With HSE, we obtain for Hf1 Mo1 O6 W1 (P1) (remark: not the ground state) a net magnetic moment μ of 0.22 Bohr magnetons per atom.
Calculations on NiCoS2 (P-4m2) with LDA (remark: not the ground state) yield a net magnetic moment μ of 0.16 Bohr magnetons per atom.
With GGA-PBEsol, we obtain for tetragonal Na$_{2}$Fe$_{2}$OS$_{2}$ (I4/mmm) a net magnetic moment μ of 0.95 Bohr magnetons per atom.
With PBEsol+SOC, we obtain for FeCu2In4 (I4/mmm) (remark: not the ground state) a net magnetic moment μ of 0.23 Bohr magnetons per atom.